Calculated properties

Tl2HfCl6 in Fm-3m was studied in r²SCAN+rVV10, where its distance to the next valence band equals 0.00 eV.
Within r²SCAN, Ba2Pd6SiSb in R-3m is found to have an absorption of a small sphere in water (400 to 700 nm) of 20 μm²/μm³ and an absorption of a small sphere in water (700 to 1350 nm) of 7.5 μm²/μm³.
Within r²SCAN+rVV10, InAl4Se7 in Pmn21 is found to have an electrons per atom (filled shells, In 5s) of 1.4, a band centre from the valence band top (filled shells, In 5s) of -3.91 eV, an electrons per atom (filled shells, In 5p) of 1.3, an electrons per atom (filled shells, Al 3p) of 1.6, an electrons per atom (filled shells, Se 4p) of 4.6 and a band centre from the valence band top (filled shells, Se 4p) of -2.57 eV.
Within r²SCAN+U, PuLiKBr$_5$ in C2/c is found to have a net magnetic moment of 0.62 μB/atom.
Within r²SCAN, AlZn$_6$CuBa$_2$ in R$\bar{3}$m is found to have an electrons per atom (filled shells, Ba 5p) of 6.0, a band centre from the Fermi level (filled shells, Ba 5p) of -13.89 eV, an electrons per atom (filled shells, Cu 3d) of 9.8, a band centre from the Fermi level (filled shells, Cu 3d) of -3.42 eV, an electrons per atom (filled shells, Zn 3d) of 10 and a band centre from the Fermi level (filled shells, Zn 3d) of -7.45 eV.
IrYNa$_2$O$_6$ in P2$_1$/c was studied in r²SCAN, where its net magnetic moment equals 0.00 μB/atom.
Within r²SCAN+rVV10, TlKBr$_2$ in P4/mmm is found to have a mean electron effective mass of 0.35 m_e.
Ga$_3$Mg$_2$Y in P$\bar{3}$m1 was studied in r²SCAN, where its width of hyperbolic range equals 0.00 eV and its mean interband ε2 from 800 to 2500 nm equals 42.
Within r²SCAN+rVV10, LiNa$_2$RbCl$_4$ in Cmcm is found to have an energy above hull of 13 meV/atom, a cohesive energy of 3.41 eV/atom and a density of 2.42 g/cm³.
Pt$_4$Pd$_2$Mg in C2/m was studied in r²SCAN, where its formation energy equals -0.32 eV/atom.
Cs3GeS3 in C2/m was studied in r²SCAN+rVV10, where its gap slope with pressure equals 53.4 meV/GPa, its computed gap slope with log volume equals -1.13 eV, its computed least direct gap slope with log volume equals -1.21 eV and its hydrostatic bulk modulus equals 21.2 GPa.
Al$_9$Ni$_2$Mg in I4$_1$/amd was studied in r²SCAN, where its field gradient Vzz (Mg) equals -0.67 ×10²¹ V/m², its field gradient's asymmetry (Mg) equals 0.00, its quadrupole coupling size (Mg) equals 3.23 MHz, its highest NQR line (Mg) equals 0.970 MHz, its field gradient Vzz (Ni) equals -1.31 ×10²¹ V/m² and its field gradient's asymmetry (Ni) equals 0.16.